Computed values

compound; case; method; remark; result
amorphous InGaZnO4 of low density (5.53 g/cm³); "O atom (neighbours Ga at 1.83 Å (which has 4 O), Zn at 2.05 Å (5 O), Zn at 2.20 Å (5 O), In at 2.27 Å (6 O); 3.55 Å from the defect) at an O vacancy (charge +2; the missing O was bonded to 1 In, 2 Ga and 1 Zn; nearest metals In at 2.4 Å, Ga at 2.5 Å, Zn at 2.5 Å, Ga at 2.7 Å and Ga at 3.3 Å)"; LAK with a full core hole on r2SCAN geometries; "such values missed their lab check; a learned potential made the glass"; "shift of the onset of the O K-edge absorption (relative to the same atom without the defect) -0.15 eV; shift of the centroid of the O K-edge absorption (relative to the same atom without the defect) 0.04 eV"
amorphous 1:1:2 indium-gallium-zinc oxide; "O atom (neighbours Ga at 1.89 Å (which has 4 O), Zn at 1.97 Å (5 O), Zn at 2.06 Å (4 O), In at 2.63 Å (6 O); 2.02 Å from the defect) at an O vacancy (charge +2; the missing O was bonded to 2 In and 2 Zn; nearest metals Zn at 2.0 Å, In at 2.4 Å, In at 2.4 Å, Zn at 3.0 Å and Ga at 3.4 Å)"; r2SCAN with half a core hole; "such values missed their lab check; a learned potential made the glass; includes a lasting rearrangement of the glass"; "shift of the onset of the O K-edge absorption (relative to the same atom without the defect) -0.74 eV; shift of the centroid of the O K-edge absorption (relative to the same atom without the defect) -0.22 eV"
amorphous InZnO_x (In/Zn = 1/1); "O atom (neighbours Zn at 1.96 Å (which has 4 O), In at 2.08 Å (6 O), In at 2.17 Å (5 O), Zn at 2.31 Å (5 O); 2.68 Å from the defect) at an O vacancy (charge 0; the missing O was bonded to 2 In and 1 Zn; nearest metals In at 1.7 Å, Zn at 1.7 Å, In at 1.8 Å, Zn at 3.4 Å and Zn at 3.5 Å)"; r2SCAN with a full core hole; "such values missed their lab check; a learned potential made the glass"; "shift of the onset of the O K-edge absorption (relative to the same atom without the defect) -0.28 eV; shift of the centroid of the O K-edge absorption (relative to the same atom without the defect) -0.08 eV"
amorphous 4:1:1 indium-gallium-zinc oxide; hydroxyl's O at interstitial H (charge +1); r2SCAN with half a core hole; "such values missed their lab check; a learned potential made the glass; some sites aren't minima in HSE06; some sites include a lasting rearrangement of the glass"; "shift of the onset of the O K-edge absorption (relative to the same atom without the defect, mean over the 3 sites where it's bonded to 2 In) 2.05 eV; shift of the onset of the O K-edge absorption (relative to the same atom without the defect, mean over the 5 sites where it's bonded to 2 In and 1 Zn) 1.81 eV; shift of the onset of the O K-edge absorption (relative to the same atom without the defect, mean over the 5 sites where it's bonded to 3 In) 2.22 eV; shift of the centroid of the O K-edge absorption (relative to the same atom without the defect, mean over 16 sites) 1.49 eV; shift of the centroid of the O K-edge absorption (relative to the same atom without the defect, lowest of 16 sites) 1.05 eV; shift of the centroid of the O K-edge absorption (relative to the same atom without the defect, highest of 16 sites) 1.80 eV"
amorphous In₂O₃ (a-In₂O₃); hydroxyl's O at interstitial H (charge +1); r2SCAN with half a core hole; "such values missed their lab check; a learned potential made the glass; some sites aren't minima in HSE06; some sites include a lasting rearrangement of the glass"; "shift of the onset of the O K-edge absorption (relative to the same atom without the defect, mean over 16 sites) 2.22 eV; shift of the onset of the O K-edge absorption (relative to the same atom without the defect, lowest of 16 sites) 1.48 eV; shift of the onset of the O K-edge absorption (relative to the same atom without the defect, highest of 16 sites) 2.65 eV; scatter (1σ) of the shift of the onset of the O K-edge absorption (over 16 sites) 0.34 eV; shift of the onset of the O K-edge absorption (relative to the same atom without the defect, mean over the 4 sites where it's bonded to 2 In) 1.99 eV; shift of the onset of the O K-edge absorption (relative to the same atom without the defect, mean over the 11 sites where it's bonded to 3 In) 2.30 eV"
amorphous InGaO_x (In/Ga = 3/1); "O atom (of a hydroxyl; neighbours In at 2.18 Å (which has 5 O), In at 2.25 Å (5 O), In at 2.29 Å (6 O); H at 1.007 Å; 1.01 Å from the defect) at interstitial H (charge +1; as a hydroxyl; nearest metals In at 2.5 Å, In at 2.7 Å, In at 2.7 Å, Ga at 2.8 Å and Ga at 2.9 Å)"; LAK with a full core hole on r2SCAN geometries; "such values missed their lab check; a learned potential made the glass; includes a lasting rearrangement of the glass"; "shift of the onset of the O K-edge absorption (relative to the same atom without the defect) 2.00 eV; shift of the centroid of the O K-edge absorption (relative to the same atom without the defect) 1.51 eV"
amorphous 2:1:1 indium-gallium-zinc oxide; "O atom (neighbours Ga at 1.92 Å (which has 5 O), In at 2.02 Å (5 O), In at 2.03 Å (6 O); 3.75 Å from the defect) at an O vacancy (charge 0; the missing O was bonded to 2 In, 1 Ga and 1 Zn; nearest metals Zn at 1.4 Å, In at 2.3 Å, In at 2.4 Å, Ga at 2.4 Å and Zn at 3.5 Å)"; LAK with a full core hole on r2SCAN geometries; "such values missed their lab check; a learned potential made the glass; it may ionize in a larger cell"; "shift of the onset of the O K-edge absorption (relative to the same atom without the defect) -0.36 eV; shift of the centroid of the O K-edge absorption (relative to the same atom without the defect) 0.43 eV"